Computed values

[DD-r2SCANH] orthorhombic CaGe2O5: theoretical widest band gap in the vicinity of the Fermi level = 6.295 eV, theoretical gap between the highest occupied and lowest unoccupied levels = 6.295 eV